First-principles data

crystal & system & theory & remark & result \\
\hline
O_i near the Al2SiO5/GaN(0001) interface & d = 4.6 Å into a-Al2SiO5 from interface 2 (GaN N face (000-1) / Al2SiO5), 2×Al + 1×O in the 0 state, 2×Al in the -2 state & HSE06 & one site in one model; its depth differs with its charge & total spin magnetisation in charge state -1 1 Bohr magnetons; d(O–Al), shortest bond of the O atom, q = -1 1.785 Å; IAO atomic charge of O for the defect in charge state -1 -0.55 e; Hirshfeld spin moment of the O atom carrying the most spin, charge state -1 0.71 Bohr magnetons \\
Ge on Si's site with added H near the interface of nitrided SiO2 on the polar faces of 4H-SiC & 4H-SiC (0001) Si-face/SiO2 after nitridation, interface 1, 3.2 Å into the 4H-SiC & HSE06 & one site in one model & total spin magnetisation in charge state +1 0.00 Bohr magnetons \\
Si vacancy near the interface of HfO2/SiO2 on Si0.75Ge0.25(001) strained in-plane to Si & interface 4 (lower Si0.75Ge0.25 (001) vs SiO2), 1.6 Å into Si0.75Ge0.25, site with 4 Si bonds & HSE06 & one site in one model & total spin magnetisation in charge state -2 0.00 Bohr magnetons; d(Si–Si), shortest across the vacancy in the -2 charge state 3.11 Å \\
regular Si atom (as a self-trapping site) near the interface of SiO2 on Si(001) (model 3) & d = 4.1 Å from interface 2 into a-SiO2, local coordination 4 × O & HSE06 & one site in one model & total spin magnetisation in charge state 0 0.00 Bohr magnetons \\